Simulation summary

Formula  Space group  Theory  Magnetic moment [μB/atom]
V$_8$Mn  I4/mmm, no. 139  r²SCAN  0.12
HfIrGa  P-62m, no. 189  r²SCAN  0.02
Na$_2$TlRuCl$_8$  P2/m, no. 10  r²SCAN+rVV10  0.00
rock-salt EuTe  Fm-3m  r²SCAN+rVV10  3.50